{"compound": "amorphous form of InGaZnO4", "system": "In atom (with a share of the trapped electrons; neighbours O at 2.11, 2.27, 2.32, 2.40 and 2.44 Å; nearest metal Ga at 2.65 Å; 2.29 Å from the defect) at an O vacancy holding one H (charge -1; as H on metal; the missing O was bonded to 3 In and 1 Ga; nearest metals Ga at 2.0 Å, Ga at 2.2 Å, In at 2.3 Å, In at 2.3 Å and In at 2.9 Å)", "method": "HSE06 ΔSCF on r²SCAN geometries", "remark": "not checked against measurements; a learned potential made the glass; metals trap two of the electrons, and in HSE06 such forms are almost never as stable as charge +1; includes a lasting rearrangement of the glass; without the cell's charged background, about 0.2 eV higher per unit of positive charge", "In 3d core-level shift (CLS) from the mean In binding energy in the pristine film [eV]": -0.32}